Simulation summary

1. GaZn2La3(100) surface (Cmmm, no. 65), 10.5 Å thick: DFT (PBEsol) work function 2.94 eV
2. Nb2MnPd (P4/mmm), (110) surface, 6.1 Å film: DFT (PBEsol) work function 4.43 eV
3. Al3Ag2(0001) surface (R-3m, no. 166), 10.8 Å thick: DFT-LDA work function 4.30 eV
4. AuAg3In (R3m), (11-20) surface, 10.4 Å film: r²SCAN+SOC work function 4.19 eV
5. Nb3TiCN3(11-20) surface (R3m, no. 160), 6.2 Å thick: r2SCAN meta-GGA work function 3.51 eV
6. MgRuCoGe (F-43m), (110) surface, 18.8 Å film: optB86b-vdW work function 4.44 eV
7. SnPt8(110) surface (I4/mmm, no. 139), 11.8 Å thick: r²SCAN+D3(BJ)+SOC work function 5.49 eV
8. Ir2In3, (0001) film, about 11 Å thick, with Cd for the outermost In: r2SCAN meta-GGA work function 3.88 eV
9. SrAu3Sn2 (C2/m), (110) surface, 9.2 Å film: r²SCAN+SOC work function 3.60 eV
10. MoTiN(100) surface (P4/nmm, no. 129), 4.6 Å thick: DFT (PBEsol) work function 3.68 eV
11. PdMgSrSi2(100) surface (I-4m2, no. 119), 4.2 Å thick: HSE06 hybrid DFT work function 2.69 eV
12. AgNiF2(11-20) surface (R-3m, no. 166), 7.3 Å thick: HISS (remark: doubtful: this k-mesh is coarse for a metal) work function 3.07 eV
13. Ba6Mg5Ag (Cmmm), (010) surface, 9.0 Å film: HISS work function 2.62 eV
14. VRu3 (P63/mmc), (0001) surface, 8.4 Å film: r2SCAN meta-GGA work function 4.62 eV
15. GaPdY2(110) surface (P4/mmm, no. 123), 7.4 Å thick: DFT (PBEsol) work function 3.48 eV
16. WTaN(100) surface (P4/nmm, no. 129), 7.7 Å thick: r2SCAN meta-GGA work function 3.96 eV
17. AlNiHf4(101) surface (P4/mcc, no. 124), 6.1 Å thick: DFT-LDA work function 3.57 eV
18. Sc2PtSn, (110) film, about 9 Å thick (on the ordered crystal's own axes), with Hf for the outermost Sc: DFT (PBEsol) work function 4.05 eV
19. SnBa3Cl2(100) surface (Immm, no. 71), 9.5 Å thick: DFT (PBEsol) work function 2.43 eV
20. PdTaTe5 (Cmcm, no. 63), 2D sheet, 1-layer-thick film: TASK work function 4.66 eV
21. Sn2Ag2Ba3(010) surface (C2/m, no. 12), 9.9 Å thick: r²SCAN+SOC work function 2.59 eV
22. InBi3Sb2Te9, substitutional Hf on the Sb site (site 2 of 2) in a sheet, 1 of 4 replaced: SCAN+rVV10 (remark: doubtful) work function 4.63 eV
23. HfPt2Cu, (100) film, about 8 Å thick ({110} on the underlying tetragonal axes): r2SCAN meta-GGA work function 4.69 eV
24. In8Mg(001) surface (I4/mmm, no. 139), 4.9 Å thick: DFT (PBEsol) work function 4.23 eV